Simulation summary

Ni2InGa2 (P-3m1)
functional: DFT (PBEsol)
density of states within about 0.2 eV of the Fermi level: 0.322 states/eV per atom

orthorhombic Pd2P (Cmc2_1, #36), (010) surface, 8.3 Å film
functional: rev-vdW-DF2
remark: doubtful
density of states within about 0.2 eV of the Fermi level: 0.419 states/eV per atom

tetragonal Zn2Ca3Sr (P4mm, #99), (110) surface, 5.3 Å film
functional: HISS
remark: doubtful
density of states within about 0.2 eV of the Fermi level: 0.904 states/eV per atom

Ru5Nb3Ti2, slab cut parallel to the (100) plane, about 13 Å thick ({211} on the underlying cubic axes), with Ni for the outermost Ru
functional: HISS
density of states within about 0.2 eV of the Fermi level: 0.323 states/eV per atom

tetragonal SnRhSr (P4/nmm, #129), (100) surface, 11.2 Å film
functional: WC
density of states within about 0.2 eV of the Fermi level: 0.627 states/eV per atom

Sc3RuRh2Ga3 (P-62m), (10-10) surface, 6.3 Å film
functional: BEEF-vdW
density of states within about 0.2 eV of the Fermi level: 0.636 states/eV per atom

CaCu2Al2 (P4/nmm), (100) surface, 4.1 Å film
functional: DFT-LDA
remark: doubtful
density of states within about 0.2 eV of the Fermi level: 0.595 states/eV per atom

tetragonal SnTe3 (P4/mmm, #123), (110) surface, 12.6 Å film
functional: r2SCAN+rVV10
remark: doubtful
density of states within about 0.2 eV of the Fermi level: 0.412 states/eV per atom

tetragonal CoTiGe2 (P4/nmm, #129), (100) surface, 3.7 Å film
functional: optPBE-vdW
remark: doubtful
density of states within about 0.2 eV of the Fermi level: 0.631 states/eV per atom

orthorhombic CuSbSe (Pmn2_1, #31), (100) surface, 5.7 Å film
functional: v2-sregTM
density of states within about 0.2 eV of the Fermi level: 0.222 states/eV per atom

CaCrO3, (001) film, about 8 Å thick
functional: MVS
remark: not the ground state
density of states within about 0.2 eV of the Fermi level: 0.547 states/eV per atom
spin polarisation near the Fermi level: 100 %
largest spin moment on one atom: 2.491 μB

hexagonal AuBaO2 (P6_3/mmc, #194), (11-20) surface, 4.2 Å film
functional: r2SCAN+D3(BJ)
remark: doubtful: a missing or small moment may come from starting with too little spin, or none
density of states within about 0.2 eV of the Fermi level: 1.709 states/eV per atom

hexagonal Hg2U (P6/mmm, #191), (10-10) surface, 4.4 Å film
functional: PBEsol+SOC
density of states within about 0.2 eV of the Fermi level: 2.120 states/eV per atom
largest spin moment on one atom: 2.915 μB
largest orbital moment on one atom, in size: 2.314 μB

Fe2Co2Al (R-3m), (0001) surface, 4.1 Å film
functional: PBEsol+SOC
density of states within about 0.2 eV of the Fermi level: 0.721 states/eV per atom
largest spin moment on one atom: 2.825 μB
largest orbital moment on one atom, in size: 0.061 μB

MnCo4 (I4/m), (110) surface, 3.9 Å film
functional: HSE06 hybrid DFT
density of states within about 0.2 eV of the Fermi level: 0.236 states/eV per atom
spin polarisation near the Fermi level: -2.78 %
largest spin moment on one atom: 3.892 μB

Ca4Ga2Al (R-3m), (10-11) surface, 8.7 Å film
functional: r2SCAN meta-GGA
density of states within about 0.2 eV of the Fermi level: 1.157 states/eV per atom

TiCo (Pnma), (100) surface, 5.2 Å film
functional: HSE06 hybrid DFT
density of states within about 0.2 eV of the Fermi level: 0.277 states/eV per atom

orthorhombic AlPtCa (Pnma, #62), (100) surface, 14.2 Å film
functional: r2SCAN meta-GGA
density of states within about 0.2 eV of the Fermi level: 0.557 states/eV per atom

tetragonal Rh2FeTi3 (P4/mmm, #123), (101) surface, 11.2 Å film
functional: optB88-vdW
density of states within about 0.2 eV of the Fermi level: 0.852 states/eV per atom

orthorhombic Ga2AuBa (Cmcm, #63)
functional: TASK
density of states within about 0.2 eV of the Fermi level: 0.391 states/eV per atom

tetragonal Sc4GeS3 (I4/mmm, #139), (100) surface, 13.1 Å film
functional: HSE06 hybrid DFT
density of states within about 0.2 eV of the Fermi level: 0.327 states/eV per atom

Zn2ZrSc, slab cut parallel to the (010) plane, about 14 Å thick ({110} on the underlying cubic axes), with Y for the outermost Sc
functional: HSE06 hybrid DFT
density of states within about 0.2 eV of the Fermi level: 0.540 states/eV per atom

BiSnNi, slab cut parallel to the (11-20) plane, about 8 Å thick (on the ordered crystal's own axes), with In for the outermost Sn
functional: r2SCAN meta-GGA
density of states within about 0.2 eV of the Fermi level: 0.656 states/eV per atom

tetragonal Al3Ag (P4/nmm, #129), (110) surface, 8.1 Å film
functional: mBEEF
density of states within about 0.2 eV of the Fermi level: 0.424 states/eV per atom